tetragonal Ca-Hf-Ir-Al compound CaHfIr$_2$Al (space group I$\bar{4}$m2) by HSE12s → volume per atom 19.9 Å³ per atom